{"compound": "silylation reaction SiH2Cl2 + Rh(acac)(cod) → Hacac + Rh(SiHCl2)(cod) in the gas phase", "system": "Hacac: acetylacetone (enol), acac: acetylacetonate, cod: 1,5-cyclooctadiene", "method": "ωB97X-D3(BJ)", "Rh–O interatomic distance for the bond that reacts in the first reactant [Å]": 2.05, "Rh-O Mayer BO (reacting bond, reactant 1)": 0.70, "Rh Hirshfeld charge (first reactant) [e]": 0.34, "reacting H-Si bond distance in reactant 2 [Å]": 1.47, "MBO of the reacting H–Si bond in reactant 2": 0.94}
{"compound": "Nb_6/SiO2(101) (α-cristobalite, 2.4 OSiMe3 nm⁻², 2.4 OH nm⁻²)", "system": "lowest form found, unreacted with the surface", "method": "DFT-PBEsol", "remark": "the same calculation in r2SCAN+rVV10 missed its lab check; may include a change of the surface itself; an atom lies within the surface; rests on an intact structure that is metastable against reacting with the surface; the program warned about an electronic state; a cluster reacted with the surface in this method; the flat form isn't level", "energy released per atom on forming the adsorbed cluster from free gas-phase atoms (positive if exothermic) [eV]": 5.01}
{"compound": "InGaZnO4 (R3m) with Sc on 6.25% of the Zn sites (7.7×10²⁰ cm⁻³)", "system": "crystal with Ga and Zn in separate layers, periodic array of neutral dopants, at the undoped r2SCAN lattice, no spin-orbit coupling", "method": "TASK on r2SCAN geometries", "remark": "not checked against measurements", "host-core-aligned shift of the valence band maximum (VBM) with doping [eV]": -0.074, "Bloch character retained by the valence band edge [%]": 86, "projection of the VBM state onto Sc [%]": 0.3, "EC(doped) − EC(undoped) with the host cores aligned [eV]": -0.020, "conduction-band-edge spectral weight after doping [%]": 99, "Sc character of the CBM [%]": 0.3}
{"compound": "atomic hydrogen incorporated interstitially just below the Sc-terminated (010) facet of ScSi", "system": "axes c < a < b, the most weakly bound atom of an adsorbed layer of 10.3 H atoms/nm² (6 per cell), with the others left on the surface, most stable site 2.15 to 4.3 Å deep", "method": "r2SCAN+rVV10 on rescaled rev-vdW-DF2 geometries", "remark": "the same calculation in rev-vdW-DF2 missed its lab check on pure metals", "energy relative to the adsorbed state H* [eV]": -0.10}
{"compound": "single Pt atom adsorbed at the B step edge (triangular microfacet) of Mg(0001)", "method": "DFT-PBEsol", "remark": "the same calculation in r2SCAN+rVV10 missed its lab check on barriers; the adatom is metastable, as it's lower once it enters or rearranges the surface", "upper-terrace surface diffusion activation energy, hop mechanism [eV]": 0.254, "barrier to adatom hopping along the ascending step edge, on the lower terrace side [eV]": 0.512, "step-edge crossing barrier for a downward hop, referenced to the adatom at the upper edge [eV]": 0.716, "step-edge (Ehrlich–Schwoebel) barrier for interlayer hopping, descent saddle minus terrace saddle [eV]": 0.462}
{"compound": "WC (tungsten monocarbide)", "space_group": "P-6m2", "system": "WC-type structure, in shear on (11-22) along [11-2-3], other stresses relaxed", "method": "RPBE", "shear force per unit deformed area at 1.4% shear strain [GPa]": 4.20, "shear force per unit deformed area at 3.5% shear strain [GPa]": 10.3, "shear force per unit deformed area at 7% shear strain [GPa]": 19.9, "shear force per unit deformed area at 10.5% shear strain [GPa]": 28.7, "shear force per unit deformed area at 14% shear strain [GPa]": 36.4, "shear force per unit deformed area at 17.5% shear strain [GPa]": 43.1}
{"compound": "hcp Ru (20-21)[1-210] symmetrical tilt grain boundary containing Zn", "system": "1.39 solute atoms per nm²", "method": "RPBE", "remark": "the same calculation in r2SCAN missed its lab check", "min. E_seg, E(most stable segregation site) − E(most stable site in bulk Ru) [eV]": -0.73}
{"compound": "amorphous oxide with a metal composition of In:Ga:Zn = 5:1:3", "system": "In atom (bonded to 5 O; to 4 O without the defect; 3.76 Å from the defect) at an O vacancy holding one H (charge -1; as H on metal; the missing O was bonded to 4 In; nearest metals In at 1.8 Å, In at 1.9 Å, In at 2.1 Å, In at 2.8 Å and Ga at 3.7 Å)", "method": "DFT (r2SCAN)", "remark": "not checked against measurements; a learned potential made the glass; it may ionize in a larger cell; metals trap two of the electrons, and in HSE06 such forms are almost never as stable as charge +1; without the cell's charged background, about 0.2 eV higher per unit of positive charge; with the core hole its sign may differ", "initial-state In 1s binding energy relative to the average for indium in the defect-free film [eV]": -0.05, "ΔEB(In 1s, initial state) with respect to the same site in the defect-free cell [eV]": -0.14}
{"compound": "elemental silicon-I", "system": "Rh interstitial (Rh_{i}), charge +1, spin 1, about Td symmetry, nucleus: Si with 4 Si at 2.33 to 2.40 Å and 1 Rh at 2.48 Å, 2.48 Å from the atom with the most spin, mean of 4 alike", "method": "PBEsol on HSE06 geometries", "remark": "not a gapped ground state in this method", "site spin magnetisation (Voronoi-cell integration) [electrons]": 0.071}
{"compound": "reactant complex of the gas-phase oxidative addition Ru(CH3)Cp(CO) + HBr → RuH(CH3)CpBr(CO)", "system": "singlet", "method": "ωB97X-D3(BJ)", "Br–H distance (bond broken in the reaction) [Å]": 1.43, "Mayer bond index of the Br-H bond that the reaction cleaves": 0.93, "r_Ru–Br (bond formed during the reaction) [Å]": 2.51, "MBO of the Ru–Br bond that forms in the reaction": 0.51, "r_Ru–H (bond formed during the reaction) [Å]": 3.15, "MBO of the Ru–H bond that forms in the reaction": 0.02}
{"compound": "dissociation step *CH2NN → *CH2 + *N2 on the (111) facet of Pt", "method": "r2SCAN+rVV10//rev-vdW-DF2", "remark": "the same calculation in rev-vdW-DF2 missed its lab check", "transition-state energy relative to the adsorbed reactant [eV]": 0.42}
{"compound": "hydroxylated monoclinic-phase HfO2 (-111) bearing 2.3/nm² terminal OH and 2.3/nm² bridging OH", "system": "ordered monolayer of the silanetriol C10H7F17O3Si (O-H* + R-Si(OH)3 → O-Si(OH)2R* + H2O, R = 1H,1H,2H,2H-perfluorodecyl), 2.29 molecules per nm², 1 per cell", "method": "BEEF-vdW on rev-vdW-DF2 geometries", "remark": "this kind of calculation missed its lab check; such changes were mostly too negative; the silanes aren't cross-linked; protons moved, so the layer isn't quite the equation's product; includes a rearrangement of the surface", "change in work function after coating, taken as the vacuum-level step with band bending neglected [eV]": -0.23}
{"compound": "OsSi (osmium monosilicide)", "space_group": "Pm-3m", "system": "defect formed when N substituted on the Os site rearranges", "method": "DFT (r2SCAN)", "remark": "not checked against measurements; a host atom left its site as it relaxed", "E_f − E_f,min for N sites, Os-rich limit bounded by zero native defect formation energy [eV]": 1.32, "E_f − E_f,min for N sites, Si-rich limit bounded by zero native defect formation energy [eV]": 0.00, "ΔEf relative to the most stable N site (midpoint chemical potentials) [eV]": 0.00}
{"compound": "A-lanthanum(III) oxide", "system": "Al atom occupying a La lattice site neighboring an Y atom occupying a La lattice site (Al_{La}–Y_{La}), charge +1, spin 1/2, about C1 symmetry, nucleus: La with 7 O at 2.35 to 2.69 Å, 2.6 Å from the atom with the most spin", "method": "hybrid DFT (HSE06)", "remark": "a lower, rearranged state exists; the isotropic part lacks core polarization", "isotropic part of the ¹³⁹La hyperfine tensor [MHz]": -27.5, "axial component T of the ¹³⁹La A-tensor (A∥ = a_iso + 2T) [MHz]": 4.97}
{"compound": "uncovered (111) face of nickel", "system": "Mo atom (in C5MoO5; bonded to 5 C and O, and to 3 Ni of the surface) of reacted Mo(CO)6 (split into C5MoO5 (on Ni) and CO (on Ni)), coverage 1.20 per nm²", "method": "PBEsol ΔSCF on r2SCAN+rVV10 geometries", "remark": "not checked against measurements; other products may be lower; less sure for a transition metal in a compound", "vacuum-referenced Mo 3d5/2 binding-energy shift from Mo bonded to 6 C in gas-phase molybdenum hexacarbonyl (using the adsorbate-free surface's work function) [eV]": -1.86}
{"compound": "wurtzite gallium mononitride", "system": "Zn atom occupying a Ga lattice site neighboring a Ga vacancy defect (Zn_{Ga}–v_{Ga}), charge -1, spin 3/2, about C1 symmetry, nucleus: Zn with 4 N at 1.97 to 2.04 Å, part of the defect, 1.97 Å from the atom with the most spin", "method": "PBEsol on HSE06 geometries", "remark": "the isotropic part lacks core polarization", "isotropic hyperfine coupling constant of ⁶⁷Zn [MHz]": -6.25, "⁶⁷Zn anisotropic hyperfine constant b (A∥ = a + 2b) [MHz]": -1.10}
{"compound": "the reaction CH3CH2I* → C2H5* + I* on Rh(111) precovered with 1.9 (Cp) per nm²", "system": "1.57 nm² cell", "method": "optB88-vdW//rev-vdW-DF2", "remark": "the same calculation in rev-vdW-DF2 missed its lab check on clean surfaces' barriers; the clean surface's cell may differ in width", "ΔETS relative to the clean surface (gas-phase reference for both) [eV]": 0.14}
{"compound": "gas-phase reaction Ba(allyl)2 → Ba(allyl) + allyl", "method": "a collision-limit estimate on CCSD(T)//PBE0-D3(BJ)", "remark": "not checked against measurements; the program warned about an electronic state", "upper bound on log10(k∞/s⁻¹) at 400 °C": 0.9}
{"compound": "•Si≡Si3 defect near the HfO2/Si(001) interface", "system": "0.7 Å into the Si from interface 2, the lower (001) face of Si against HfO2, total charge 0, reaction: Si-F + H2O → Si-OH + HF", "method": "HISS", "remark": "one path at one site in one model; an end point may not be fully relaxed; more than one step, with one saddle converged; not checked against measurements", "energy at the top of the reaction barrier, taking the isolated uncharged passivated site plus H2O in vacuum as zero [eV]": 0.18}
{"compound": "2H-aluminium nitride", "system": "Au atom occupying an Al lattice site (Au_{Al}), net spin 2 μB at charge 0 and 1 μB at charge -1", "method": "HISS", "remark": "such values missed their lab check", "full width at half maximum of the emission band at 0 K for electron capture at charge 0 [eV]": 0.43, "PL FWHM (0 K, hole capture, initial charge -1) [eV]": 0.42}
{"compound": "LaSi2", "space_group": "I41/amd", "system": "interstitial Si", "method": "r2SCAN + transition-state theory with r2SCAN vibrations", "remark": "this method missed its lab check on diffusion in compounds; a lower path may exist", "lg D of the defect itself, ⊥ c, 300 °C, D in cm² s⁻¹": -7.2}
{"compound": "one H2 molecule on free-standing monolayer 1H-MoSe2 with O in place of one Se of the upper face", "method": "RPBE-D3(0) on r2SCAN+rVV10 geometries", "remark": "r2SCAN+rVV10 missed its lab check on the few such cases measured", "E_ads,phys (upper side, < 0 if bound) [eV]": -0.112}
{"compound": "SiH2I2(a) → SiHI2(a) + H(a) on Si-terminated NbSi2(10-12) predosed to a coverage of 6.5 Br atoms/nm²", "system": "1.53 nm² cell", "method": "harmonic transition-state theory on r2SCAN+rVV10//rev-vdW-DF2", "remark": "the same calculation in rev-vdW-DF2 missed its lab check on clean surfaces' barriers; the surface itself rearranges; the layer rearranges into a higher form than its reference, and a lower one may exist; the barrier may be far too high, as the top wasn't joined to the reactant; no saddle, as the path falls straight to the products", "log10 of the forward rate constant in s⁻¹ at 200 °C": -1.7, "log10 of the forward rate constant in s⁻¹ at 300 °C": 0.8, "log10 of the forward rate constant in s⁻¹ at 400 °C": 2.6, "log10 kb (s⁻¹ per site, unit coverages) at 300 °C": 3.3, "log₁₀ of the reaction probability per gas-surface collision at 300 °C, without blocking by the layer": -12.3}
{"compound": "ZnS (zinc(II) sulfide)", "space_group": "F-43m", "system": "Zn-site In at the (111) ISF, charge +1", "method": "DFT (r2SCAN)", "remark": "not checked against measurements", "dopant segregation energy at the site closest to the fault plane, taken from the side of the polar fault with the lower dopant energy, negative values meaning segregation is favored [eV]": -0.013}